{"compound": "gaseous AlF3(OMe2)", "system": "name: (dimethyl ether)trifluoroaluminium", "method": "ωB97M-V without VV10//ωB97X-D3(BJ)", "μ [D]": 6.16}
{"compound": "gaseous [TaI5]2", "method": "PBE0-D3(BJ)", "electric dipole moment [D]": 0.00, "HOMO energy level [eV]": -7.10, "calculated frontier orbital energy gap [eV]": 3.03, "zero point energy [kJ/mol]": 18.2, "standard absolute molar entropy, 298 K [J/(mol K)]": 751, "calculated harmonic wavenumber of the strongest IR absorption band [cm-1]": 204}
{"compound": "gaseous FeCl3", "system": "name: iron trichloride", "method": "ωB97M-V without VV10//ωB97X-D3(BJ)", "μ [D]": 0.00}
{"compound": "gaseous LaH(vinyl)2", "system": "name: hydridodivinyllanthanum", "method": "ωB97M-V without VV10//ωB97X-D3(BJ)", "μ [D]": 3.27}
{"compound": "gaseous Ti(NMe2)3(NSi2H6)", "system": "NSi2H6: disilylamido", "method": "PBE0-D3(BJ)", "electric dipole moment [D]": 2.73, "HOMO energy level [eV]": -6.11, "calculated frontier orbital energy gap [eV]": 5.22, "zero point energy [kJ/mol]": 792.1, "standard absolute molar entropy, 298 K [J/(mol K)]": 644, "calculated harmonic wavenumber of the strongest IR absorption band [cm-1]": 881}
{"compound": "gaseous Sr(C5Me5)2", "system": "name: bis(pentamethylcyclopentadienyl)strontium", "method": "ωB97M-V without VV10//ωB97X-D3(BJ)", "μ [D]": 2.24}
{"compound": "gaseous GeCl2(OH2)", "system": "name: aquadichlorogermanium", "method": "ωB97M-V without VV10//ωB97X-D3(BJ)", "μ [D]": 2.60}
{"compound": "isolated neutral P–Ti diatomic system", "system": "lowest electronic state located, positive if the negative end points away from Ti", "method": "scalar-relativistic r2SCAN", "dipole at 1.6 Å internuclear separation [D]": 2.67, "dipole at 1.8 Å internuclear separation [D]": 4.08, "dipole at 2 Å internuclear separation [D]": 5.25}
{"compound": "gaseous AuMe(CO)", "system": "name: carbonyl(methyl)gold", "method": "ωB97M-V without VV10//ωB97X-D3(BJ)", "μ [D]": 2.12}
{"compound": "gaseous Ga(SiCl3)Cl2", "system": "name: dichloro(trichlorosilyl)gallium", "method": "ωB97M-V without VV10//ωB97X-D3(BJ)", "μ [D]": 1.27}
{"compound": "gaseous Mo(OMe)", "system": "name: methoxomolybdenum", "method": "ωB97M-V without VV10//ωB97X-D3(BJ)", "μ [D]": 1.80}
{"compound": "gaseous MgCp(nPr)", "method": "PBE0-D3(BJ)", "electric dipole moment [D]": 0.47, "HOMO energy level [eV]": -6.34, "calculated frontier orbital energy gap [eV]": 5.97, "zero point energy [kJ/mol]": 461.9, "standard absolute molar entropy, 298 K [J/(mol K)]": 424, "calculated harmonic wavenumber of the strongest IR absorption band [cm-1]": 801}
{"compound": "gaseous AlMe(OiPr)", "system": "name: isopropoxo(methyl)aluminium", "method": "ωB97M-V without VV10//ωB97X-D3(BJ)", "μ [D]": 0.58}
{"compound": "isolated neutral Te–Tl diatomic system", "system": "lowest electronic state located, positive if the negative end points away from Tl", "method": "scalar-relativistic r2SCAN", "dipole at 1.5 Å internuclear separation [D]": -0.09, "dipole at 1.6 Å internuclear separation [D]": 0.16, "dipole at 1.8 Å internuclear separation [D]": 0.67, "dipole at 2 Å internuclear separation [D]": 1.27, "dipole at 2.2 Å internuclear separation [D]": 1.95, "dipole at 2.4 Å internuclear separation [D]": 2.68}
{"compound": "gaseous Ni(CO)3", "system": "name: tricarbonylnickel", "method": "ωB97M-V without VV10//ωB97X-D3(BJ)", "μ [D]": 0.00}
{"compound": "gaseous BCpMe2", "method": "PBE0-D3(BJ)", "electric dipole moment [D]": 0.42, "HOMO energy level [eV]": -6.46, "calculated frontier orbital energy gap [eV]": 5.52, "zero point energy [kJ/mol]": 422.1, "standard absolute molar entropy, 298 K [J/(mol K)]": 382, "calculated harmonic wavenumber of the strongest IR absorption band [cm-1]": 1126}
{"compound": "isolated neutral Zn–Ba diatomic system", "system": "lowest electronic state located, positive if the negative end points away from Ba", "method": "scalar-relativistic r2SCAN", "dipole at 2.2 Å internuclear separation [D]": 7.39, "dipole at 2.4 Å internuclear separation [D]": 7.56, "dipole at 2.6 Å internuclear separation [D]": 1.45, "dipole at 2.8 Å internuclear separation [D]": 1.64, "dipole at 3 Å internuclear separation [D]": 1.94, "dipole at 3.25 Å internuclear separation [D]": 2.25}
{"compound": "gaseous ReBr3", "method": "PBE0-D3(BJ)", "electric dipole moment [D]": 0.76, "HOMO energy level [eV]": -6.72, "calculated frontier orbital energy gap [eV]": 2.96, "zero point energy [kJ/mol]": 5.8, "standard absolute molar entropy, 298 K [J/(mol K)]": 390, "calculated harmonic wavenumber of the strongest IR absorption band [cm-1]": 289}
{"compound": "isolated neutral F–Co diatomic system", "system": "lowest electronic state located, positive if the negative end points away from Co", "method": "scalar-relativistic r2SCAN", "dipole at 0.125 Å internuclear separation [D]": -0.19, "dipole at 0.15 Å internuclear separation [D]": -0.40, "dipole at 0.2 Å internuclear separation [D]": 0.07, "dipole at 0.25 Å internuclear separation [D]": 2.47, "dipole at 0.3 Å internuclear separation [D]": 1.87, "dipole at 0.35 Å internuclear separation [D]": 1.24}
{"compound": "gaseous Ga(C2H6Se)Cl3 (C2H6Se has SMILES C[Se]C)", "system": "from the crystal with space group Pbcm, 4 formula units per primitive cell", "method": "rev-vdW-DF2", "dipole moment μ [D]": 6.64, "lowest harmonic frequency ω_min [cm-1]": 33, "average gallium–chlorine bond length [Å]": 2.168, "average gallium–selenium bond length [Å]": 2.543}
{"compound": "gaseous ScCl3(CO)", "method": "PBE0-D3(BJ)", "electric dipole moment [D]": 2.13, "HOMO energy level [eV]": -9.04, "calculated frontier orbital energy gap [eV]": 5.91, "zero point energy [kJ/mol]": 28.4, "standard absolute molar entropy, 298 K [J/(mol K)]": 396, "calculated harmonic wavenumber of the strongest IR absorption band [cm-1]": 467}
{"compound": "gaseous EtNH2", "system": "name: ethylamine", "method": "ωB97M-V without VV10//ωB97X-D3(BJ)", "μ [D]": 1.34, "static isotropic electronic polarizability α_iso [Å3]": 5.68}
{"compound": "gaseous TaHBr4", "method": "ωB97X-D3(BJ)", "dipole moment μ [D]": 0.52}
{"compound": "gaseous ScCp2(NMe2)", "method": "PBE0-D3(BJ)", "electric dipole moment [D]": 0.56, "HOMO energy level [eV]": -5.54, "calculated frontier orbital energy gap [eV]": 4.33, "zero point energy [kJ/mol]": 658.1, "standard absolute molar entropy, 298 K [J/(mol K)]": 484, "calculated harmonic wavenumber of the strongest IR absorption band [cm-1]": 2950}
{"compound": "gaseous PCl2(NHtBu)", "system": "name: (tert-butylamino)dichlorophosphine", "method": "ωB97M-V without VV10//ωB97X-D3(BJ)", "μ [D]": 3.43}
{"compound": "isolated neutral Mo–La diatomic system", "system": "lowest electronic state located, positive if the negative end points away from La", "method": "scalar-relativistic r2SCAN", "dipole at 0.8 Å internuclear separation [D]": 1.49, "dipole at 0.9 Å internuclear separation [D]": 0.05, "dipole at 1 Å internuclear separation [D]": 1.42, "dipole at 1.1 Å internuclear separation [D]": 1.25, "dipole at 1.2 Å internuclear separation [D]": 1.27, "dipole at 1.3 Å internuclear separation [D]": 0.84}
{"compound": "gaseous In(iPr)2", "system": "name: diisopropylindium", "method": "ωB97M-V without VV10//ωB97X-D3(BJ)", "μ [D]": 0.11}
{"compound": "an isolated pair of neutral Si and Au atoms", "system": "lowest electronic state found, positive if the Au end is positive", "method": "scalar-relativistic r2SCAN", "dipole at 1.2 Å internuclear separation [D]": -0.71, "dipole at 1.3 Å internuclear separation [D]": -0.22, "dipole at 1.4 Å internuclear separation [D]": 0.09, "dipole at 1.5 Å internuclear separation [D]": 0.33, "dipole at 1.6 Å internuclear separation [D]": 0.49, "dipole at 1.8 Å internuclear separation [D]": 0.63}
{"compound": "gaseous Mg(MeCp)2", "method": "PBE0-D3(BJ)", "electric dipole moment [D]": 0.36, "HOMO energy level [eV]": -6.06, "calculated frontier orbital energy gap [eV]": 5.77, "zero point energy [kJ/mol]": 584.3, "standard absolute molar entropy, 298 K [J/(mol K)]": 471, "calculated harmonic wavenumber of the strongest IR absorption band [cm-1]": 778}
{"compound": "gaseous [Ga(OtBu)3]2", "method": "PBE0-D3(BJ)", "electric dipole moment [D]": 0.01, "HOMO energy level [eV]": -7.19, "calculated frontier orbital energy gap [eV]": 6.86, "zero point energy [kJ/mol]": 1990.2, "standard absolute molar entropy, 298 K [J/(mol K)]": 1019, "calculated harmonic wavenumber of the strongest IR absorption band [cm-1]": 3132}
{"compound": "gaseous MoF3", "method": "PBE0-D3(BJ)", "dipole moment μ [D]": 0.00, "HOMO energy level [eV]": -7.34, "calculated HOMO-LUMO gap (E_LUMO − E_HOMO) [eV]": 4.68, "zero-point vibration energy [kJ/mol]": 15.2, "S⦵ at 298 K [J/(mol K)]": 312}
{"compound": "gaseous AlC9H22NO2, the monomer of Al2(C7H16NO2)2(Me)4 (C7H16NO2 has SMILES COCCNCC(C)(C)[O-])", "system": "from the crystal with space group P-1, 2 formula units per primitive cell", "method": "rev-vdW-DF2", "dipole moment μ [D]": 4.89}